DFT results

Crystal & Case & Method & Remark & QCC C_Q for In-115 [MHz] & Asymmetry η_Q of the quadrupole coupling tensor \\
\hline
InGaZnO₄ in the amorphous phase & In atom (bonded to 6 O; 3.64 Å from the defect) at an O vacancy (charge +2; the missing O was bonded to 2 In, 1 Ga and 1 Zn; nearest metals In at 2.3 Å, In at 2.3 Å, Zn at 2.5 Å, Ga at 2.9 Å and Ga at 3.2 Å) & DFT-r2SCAN & such values missed their lab check, which had only other elements; a learned potential made the glass & 80 & 0.47 \\